crystal	space group	system	theory	remark	E_surf [J m⁻²]
intermetallic Y₃Ni₂Ga₉(031)	No. 71	spin-unpolarized	r2SCAN meta-GGA	-	1.2
intermetallic ScCoAl(111)	No. 38	-	r2SCAN meta-GGA	-	1.8
intermetallic Lu₂CoRu₃(0001)	No. 166	-	r2SCAN meta-GGA	-	2.1
half-Heusler TaRhSn(331)	-	-	r2SCAN meta-GGA	may be polar	2.3